DFT results

Na2LaYTe4 (P2/m)
functional: r2SCAN+rVV10
energy above the convex hull: 7 meV/atom
cohesive energy per atom: 4.21 eV per atom
ρ: 4.98 g/cc
heat of formation with spin-orbit effects included: -1.597 eV per atom

Sr3GaAlGe2 (Imm2, no. 44)
functional: r2SCAN
DOS(EF): 0.26 per eV per atom